Computed values

DD-r²SCAN run on zircon-type hafnium(IV) silicate, vacant Hf site (Va_{Hf}), net spin moment: 2 μB for charge +2, 1 μB for charge +1, metastable defect configuration for charge +1 finished: double donor level (2+/+) above E_v = 1.58 eV, double donor level (2+/+) below E_c = 7.01 eV
dielectric-dependent range-separated hybrid r²SCAN run on free-standing 2H-WSe₂ monolayer containing Mn_W beside V_Se (remark: such values missed their lab check) finished: double acceptor level (−/2−) above E_v = 2.58 eV, double acceptor level (−/2−) below E_c = 0.00 eV, ε(-1/-2) − E_vac = -3.19 eV
HSE06 run on 2H-molybdenum(IV) selenide [P6₃/mmc, No. 194], C at an interstitial site (Cᵢ) (remark: a lower state may be missing; this method missed its lab check) finished: acceptor level (0/−) above E_v = 0.84 eV, acceptor level (0/−) below E_c = 0.57 eV, double acceptor level (−/2−) above E_v = 1.09 eV, double acceptor level (−/2−) below E_c = 0.33 eV
dielectric-dependent range-separated hybrid r²SCAN run on Cd on Ga's site in free-standing monolayer GaS (remark: such values missed their lab check) finished: donor level (+/0) above E_v = 1.11 eV, donor level (+/0) below E_c = 3.19 eV, ε(+1/0) − E_vac = -6.23 eV, acceptor level (0/−) above E_v = 1.76 eV, acceptor level (0/−) below E_c = 2.53 eV, ε(0/-1) − E_vac = -5.57 eV
r²SCAN+rVV10 run on an adatom of Ge on free-standing monolayer GeS (puckered) (remark: such values missed their lab check) finished: double donor level (2+/+) above E_v = -0.06 eV, double donor level (2+/+) below E_c = 2.04 eV, ε(+2/+1) − E_vac = -5.39 eV, donor level (+/0) above E_v = 0.58 eV, donor level (+/0) below E_c = 1.40 eV, ε(+1/0) − E_vac = -4.75 eV
DD-r²SCAN run on monoclinic hafnium(IV) oxide, substitutional vanadium impurity at the Hf site, total magnetization (μB): 1 for q = 0, 2 for q = -1 finished: acceptor level (0/−) above E_v = 2.65 eV, acceptor level (0/−) below E_c = 3.93 eV
HSE06 run on α-quartz SiO2 [P3221], interstitial Ag, net spin 1 μB at charge 0 and 0 μB at charge -1, in a metastable form at charge 0 (remark: one charge is never the lowest (negative U)) finished: acceptor level (0/−) above E_v = 3.91 eV, acceptor level (0/−) below E_c = 3.92 eV
r²SCAN with HSE06 band edges run on m-zirconium(IV) oxide, substitutional Ni impurity at the Zr site (Ni_{Zr}) (remark: less sure for a partly filled d or f shell; the host's gap may be too narrow; this method missed its lab check) finished: triple acceptor level (2−/3−) above E_v = 4.89 eV, triple acceptor level (2−/3−) below E_c = 0.32 eV
G0W0@r²SCAN + r²SCAN+rVV10 relaxation energies run on alpha-germanium(II) telluride, B at an interstitial site (Bᵢ) (remark: a lower state may be missing; spin-orbit coupling matters here, and is left out; a charge may not be stable; not converged with the cell's size; not checked against measurements) finished: triple acceptor level (2−/3−) above E_v = 0.45 eV
DD-RSH-CAM run on orthorhombic hafnium zirconate [Cmmm, No. 65], substitutional La impurity at the Zr site (La_{Zr}) (remark: less sure for a partly filled d or f shell; a lower state may be missing; this method missed its lab check) finished: acceptor level (0/−) above E_v = 1.33 eV, acceptor level (0/−) below E_c = 5.12 eV
r²SCAN run on gallium monophosphide, substitutional O impurity at the P site (O_{P}), ground-state structure at each charge state q (remark: not checked against measurements) finished: donor level (+/0) above E_v = 1.04 eV, d(E_T − E_V)/dp, +1/0 level = -14 meV/GPa, pressure coefficient of E_C − ε(+1/0) = -5 meV/GPa; vs measured: GaP (F-43m): defect level above the valence band 1.4515 eV (single crystal, for O, donor, zero-phonon photoneutralization threshold, near liquid He temperature, photoluminescence excitation)
PBEsol on r²SCAN geometries run on Rh atom inserted into amorphous Si₃N₄, lowest-energy site per supercell, averaged over supercells (remark: not checked against measurements; a learned potential made the glass; the guest binds to a flaw of the glass in some cells; inside a band) finished: double donor level (2+/+) above E_v = -0.04 eV
G0W0@r²SCAN + r²SCAN relaxation energies run on cubic boron nitride, substitutional Cl impurity at the N site (Cl_{N}) (remark: a charge may not be stable; the host's gap may be too narrow; not converged with the cell's size; not checked against measurements) finished: acceptor level (0/−) above E_v = 6.17 eV, double acceptor level (−/2−) above E_v = 6.06 eV
r²SCAN run on β-trisilicon tetranitride [P6₃/m, No. 176], vacant N site neighboring a vacant Si site (Va_{N}–Va_{Si}), N site in a shell of 3 Si, mean radius 1.74 Å, charge states -1 and -2 with net moments of 0 μB and 1 μB respectively, the -2 state being metastable (remark: one charge is never the lowest (negative U); this method missed its lab check) finished: double acceptor level (−/2−) above E_v = 1.76 eV, double acceptor level (−/2−) below E_c = 3.23 eV
r²SCAN+rVV10 run on interstitial tungsten embedded within a suspended 2H-phase WS₂ monolayer subjected to 4% equibiaxial tension (remark: such values missed their lab check) finished: donor level (+/0) above E_v = -0.12 eV, donor level (+/0) below E_c = 1.14 eV, ε(+1/0) − E_vac = -5.81 eV
G0W0@r²SCAN + r²SCAN+rVV10 relaxation energies run on 2H-moly disulfide, Al at an interstitial site (Alᵢ) (remark: a lower state may be missing; not converged with the cell's size; not checked against measurements) finished: double donor level (2+/+) above E_v = 0.24 eV
DD-RSH-CAM run on wurtzite GaN [P63mc], H on N's site finished: transition level (2+/0) above E_v = 2.71 eV, transition level (2+/0) below E_c = 0.92 eV
HSE06 run on tetragonal PbTiO3 [P4mm], interstitial Ru (remark: a lower state may be missing; less sure for a partly filled d or f shell; the host's gap is unsure; this method missed its lab check) finished: donor level (+/0) above E_v = 1.74 eV, donor level (+/0) below E_c = 1.40 eV
rev-vdW-DF2 run on an adatom of Na on free-standing monolayer 1T-SnS2 (remark: a shallow level, mostly set by the cell's size; depends on the cell's size; such values missed their lab check) finished: donor level (+/0) above E_v = 1.12 eV, donor level (+/0) below E_c = 0.37 eV, ε(+1/0) − E_vac = -5.83 eV
r²SCAN with HSE06 band edges run on cubic calcium difluoride, substitutional P impurity at the F site (P_{F}) (remark: an unsure finite-size correction; the host's gap may be too narrow) finished: transition level (4+/2+) above E_v = 3.77 eV, transition level (4+/2+) below E_c = 5.68 eV
r²SCAN run on zinc monoxide, substitutional N impurity at the O site (N_{O}), ground-state structure at each charge state q (remark: not checked against measurements) finished: acceptor level (0/−) above E_v = 0.68 eV, d(E_T − E_V)/dp, 0/-1 level = 0 meV/GPa, pressure coefficient of E_C − ε(0/-1) = 11 meV/GPa; vs measured: ZnO (P63mc): defect level above the valence band 180 meV (for N, acceptor, photoluminescence)
HSE06 run on germanium, substitutional Mg impurity (Mg_{Ge}) (remark: an unsure finite-size correction; spin-orbit coupling matters here, and is left out; may be too deep; a charge may not be stable; this method missed its lab check) finished: acceptor level (0/−) above E_v = 0.18 eV, acceptor level (0/−) below E_c = 0.57 eV, double acceptor level (−/2−) above E_v = 0.41 eV, double acceptor level (−/2−) below E_c = 0.35 eV; vs measured: Ge (Fd-3m): defect level above the valence band 35.83 meV (for Mg, neutral acceptor, ground state, derived from excitation line positions, infrared excitation spectrum), defect level above the valence band 35.85 meV (for Mg, neutral double acceptor, optical absorption and/or photoconductivity)
r²SCAN+rVV10 on r²SCAN geometries run on an extra Na atom in organosilicate glass (SiCOH) with CH2 as a quarter of its bridges, mean over cells' lowest sites (remark: not checked against measurements; the glass is a bond-switching model; charge or spin leaves the guest in some cells) finished: donor level (+/0) above E_v = 4.64 eV
DD-RSH-CAM run on bixbyite yttrium sesquioxide, substitutional Li impurity at the Y site (Li_{Y}), lattice site of multiplicity 8 and Wyckoff letter a, bonded to 6 O, bond lengths averaging 2.28 Å (remark: the host's gap may be too wide) finished: triple donor level (3+/2+) above E_v = 1.47 eV, triple donor level (3+/2+) below E_c = 5.61 eV, double donor level (2+/+) above E_v = 2.11 eV, double donor level (2+/+) below E_c = 4.97 eV, double acceptor level (−/2−) above E_v = 2.60 eV, double acceptor level (−/2−) below E_c = 4.48 eV